DFT results

Compound & Case & Functional & Remark & net charge on Si from ground-state IAO population analysis [e] \\
\hline
nitrided SiO$_{2}$/Si(001) & Si atom (bonded to 2 N at 1.73 to 1.75 Å and 2 Si at 2.34 to 2.36 Å; bonded to the added N; 1.2 Å into the Si from the interface) at a regular Si-Si bond with added NH (charge 0; 0.8 Å into the Si from the interface) in a stack & hybrid DFT (HSE06) & one small model of the interface & 0.83 \\